Simulation summary

DFT-r2SCAN predicts that MnK2I5 [I4mm, No. 107] has a calculated largest energy gap near the Fermi level of 1.433 eV and a calculated energy gap between occupied and unoccupied states of 0.444 eV.

DFT-HSE06 predicts that a tin-on-indium substitution (SnIn) in AlIn3Zn2O8 [R-3m, No. 166] (1 out of 6) has a calculated largest energy gap near the Fermi level of 2.727 eV and a calculated energy gap between occupied and unoccupied states of 0.000 eV.

DFT-PBEsol gives a bismuth-on-titanium substitution (BiTi) in orthorhombic TiCaO3 (1 out of 8) a calculated largest energy gap near the Fermi level of 1.393 eV and a calculated energy gap between occupied and unoccupied states of 0.000 eV. As measured, undoped TiCaO3 (perovskite, Pnma) has a band gap of 3.56 eV.

HISS gives a nickel-on-indium substitution (NiIn) in InN [F-43m, No. 216] (Ni doping level: 3.7%) a calculated largest energy gap near the Fermi level of 1.362 eV, a calculated energy gap between occupied and unoccupied states of 1.362 eV, a net spin magnetic moment per cell of 3 μ_B and a maximum site-projected spin moment of 1.970 μ_B. In the lab, undoped InN (zincblende, F-43m) shows a band gap of 0.61 eV (direct).

DFT-r2SCAN gives a neutral europium vacancy (VEu) in EuI2 [Pbca, No. 61] (supercell size: 24 atoms) a calculated largest energy gap near the Fermi level of 2.663 eV and a calculated energy gap between occupied and unoccupied states of 0.000 eV.

PBEsol+D3 gives β-Si3N4 a calculated largest energy gap near the Fermi level of 4.084 eV and a calculated energy gap between occupied and unoccupied states of 4.084 eV. Experiment gives Si3N4 (amorphous) a band gap of 5.0 eV (stoichiometric).

TPSSh predicts that LaY3Sc4O12 [Pm] has a calculated largest energy gap near the Fermi level of 5.477 eV and a calculated energy gap between occupied and unoccupied states of 5.477 eV.

DFT-HSE06 predicts that AlB6N7 [C2, No. 5] has a calculated largest energy gap near the Fermi level of 5.311 eV and a calculated energy gap between occupied and unoccupied states of 5.311 eV.

HSE12s gives a neutral hafnium vacancy (VHf) (next to 4 S and 2 Se) in a sheet of Hf5S8Se2 (supercell size: 30 atoms) (remark: doubtful: the moment doesn't fit the electron count, so bands are partly filled on this k-mesh) a calculated largest energy gap near the Fermi level of 0.986 eV, a calculated energy gap between occupied and unoccupied states of 0.000 eV, a net spin magnetic moment per cell of 1 μ_B and a maximum site-projected spin moment of 0.509 μ_B.

MGGAC gives HgCu2SiS4 [Pmn2_1, No. 31] a calculated largest energy gap near the Fermi level of 1.114 eV and a calculated energy gap between occupied and unoccupied states of 1.114 eV.

rev-vdW-DF2 gives a gallium-on-indium substitution (GaIn) in InK3P2 [Ibam, No. 72] (Ga doping level: 12.5%) a calculated largest energy gap near the Fermi level of 0.624 eV and a calculated energy gap between occupied and unoccupied states of 0.624 eV.

HSE06+SOC predicts that Fr2GeP2 [Ibam, No. 72] has a calculated largest energy gap near the Fermi level of 1.756 eV and a calculated energy gap between occupied and unoccupied states of 1.756 eV.

mBEEF gives a neutral P vacancy (site 4 of 5) in B6P5As [Cm] (24-atom cell) (remark: doubtful: the cell, or its vacuum, may be too small for this result) a calculated largest energy gap near the Fermi level of 1.123 eV and a calculated energy gap between occupied and unoccupied states of 1.123 eV.

MN12-SX gives a silver-on-gallium substitution (AgGa) in rock-salt GaN [Fm-3m, No. 225] (1 out of 16) (remark: doubtful) a calculated largest energy gap near the Fermi level of 0.933 eV and a calculated energy gap between occupied and unoccupied states of 0.933 eV. As measured, undoped GaN (wurtzite, P63mc) has a band gap of 3.5 eV (300 K).

r²SCAN50 predicts that TiGeO4 [Pmc21] has a calculated largest energy gap near the Fermi level of 8.314 eV and a calculated energy gap between occupied and unoccupied states of 8.314 eV.

evGW0@PBEsol gives InAl4P3Sb2 [R3m] a calculated largest energy gap near the Fermi level of 1.014 eV and a calculated energy gap between occupied and unoccupied states of 1.014 eV.